Calculated properties

In2WO3 [P-1] was studied in HSE06, where its volume equals 16 A^3/atom.

Rb2PdCr2Te4 [Pm] was studied in r2SCAN+rVV10, where its bulk modulus equals 36 GPa.

Within r²SCAN, Na2TcPb [P-6m2] is found to have a calculated density of 5.83 g/cc, an energy relative to the most stable decomposition products of 52 meV atom⁻¹, an E_coh of 2.94 eV per atom and an electronic DOS g(EF) of 0.48 per eV per atom.

Within r2SCAN+rVV10, SrCaCl4F16 [P422] is found to have a total magnetic moment per atom of 0.0 μB/atom.

Within r2SCAN+rVV10, the (010) surface of Cs10CrO5(N3)5F [P1] (NSP calculation) (remark: perhaps lowered by a distortion) is found to have an E_surf of 0.3 J/m2.

Within r²SCAN, the (101) surface of FeB4 [Pnnm] is found to have an E_surf of 1.8 J/m2.

Within r²SCAN, the (111) surface of Ni3CuAl4 [P4/mmm] (NSP calculation) is found to have a vacuum work function of 4.7 eV.

In5Ge3 [P21/c] was studied in r²SCAN, where its total magnetic moment per atom equals 0.0 μB/atom.

FeGa [P4/mmm] was studied in r²SCAN, where its maximum atomic magnetic moment μ_max equals 2.60 μB, its volume magnetization μ0M equals 0.00 T, its absolute DOS spin polarization at EF equals 0.00 % and its E(lowest non-FM order) − E(FM) equals -158.4 meV per magnetic atom.

Within r2SCAN+rVV10, BaMgSb2 [Pnma] is found to have a total magnetic moment per atom of 0.0 μB/atom.

Within r²SCAN, RhPdSn [Pnma] is found to have a shear modulus μ of 43 GPa and a Young's modulus E of 119 GPa.

Within a learned potential, on a structure that the potential relaxed and DFT didn't, Li3WO5H [P-1] is found to have a MLIP-relaxed volume (no DFT relaxation) of 8.98 A^3/atom, a formation energy from a machine-learning potential on its own relaxed structure without DFT relaxation of -2.200 eV per atom and an energy relative to competing phases from a machine-learning potential, on a geometry optimized with the potential but not with DFT of 20 meV atom⁻¹.

V7CrGa4N4 [C2/m] was studied in PBEsol+DMFT at 600 K, paramagnetic, where its DMFT mass enhancement equals 1.76, its linear specific-heat coefficient γ (DMFT, per f.u.) equals 62.5 mJ/(mol K²), its equal-time local moment from DMFT equals 2.56 μB, its long-time μ_loc (DMFT) equals 1.68 μB and its charge gap of the paramagnetic DMFT solution equals 0.0 eV.

caesium auride [P63/mmc] was studied in HSE06, where its calculated E_gap equals 3.2 eV. Experimentally, CsAu (Pm-3m) has an optical gap of 2.5 eV (strong excitonic absorption threshold, weaker absorption at lower energies, optical absorption).

Within r2SCAN+rVV10, Hg3Cd4Te6I2 [Cm] is found to have a calculated density of 6.43 g/cc and an E_coh of 2.07 eV per atom.

bromine(III) fluoride [Cmc21] was studied in r2SCAN+rVV10, where its total magnetic moment per atom equals 0.0 μB/atom.